Crystal; Case; Theory; Remark; Electron affinity [eV]
germanium monoselenide; nanosheet; hybrid DFT (HSE06); -; 3.1
GeTe; sheet, -1% biaxial strain in its plane; DFT (r2SCAN); -; 3.3
Ge2 In1 S5 Sb1; nanosheet; hybrid DFT (HSE06); doubtful; 4.5
Ga4SeS3; sheet, +0.8% uniaxial strain in its plane, at right angles to a shortest lattice vector; HSE06@PBE; doubtful; 3.6
zirconium(IV) sulfide; nanosheet; HSEsol; -; 5.1
Mo2S3Se; sheet, +1% biaxial strain in its plane; HSE06@PBE; doubtful; 4.0
CuTe2Cl; sheet, +2.4% biaxial strain in its plane; DFT (PBEsol); -; 4.2
indium(II) telluride; nanosheet; DFT (PBEsol); -; 3.8
molybdenum dioxydibromide; nanosheet, isotropic in-plane strain of -0.5%; DFT (PBEsol); -; 5.7
CdPb3O4; sheet, +1.6% biaxial strain in its plane; rev-vdW-DF2; doubtful; 3.0
SnS2; sheet; DFT (r2SCAN); -; 5.2
Ge1 S2 Sb2 Te2; nanosheet; DFT (PBE); doubtful; 5.0